First-principles data

HSE06 gives the (100) face of Bi2Se3 (space group P2_1/m) (7.2 Å thick film) a surface energy γ of 0.07 J/m2.
MACE-MPA-0 (machine-learned potential) predicts that the (001) face of SrMgZn (space group P4/nmm) (8.0 Å thick film) has a surface energy γ of 0.26 J/m2.